Within rev-vdW-DF2, HF adsorbed on Mo(110) precovered with 6.2 O per nm² (1.12 nm² cell) is found to have a shortest F–Mo bond length between adsorbate and surface of 2.32 Å and an adsorbate F–H bond length of 1.02 Å.